Calculated properties

monoclinic hafnium(IV) oxide (P21/c), complex of F in an interstitial position and Nb incorporated on the Hf sublattice, charge 0, atom: Nb with 7 O at 1.90 to 2.26 Å, part of the defect by PBEsol ΔSCF on r2SCAN geometries (remark: such values missed their lab check, which had only other elements) => core-level Nb 3d binding-energy shift (relative to Nb on Hf's site at charge +1) -0.30 eV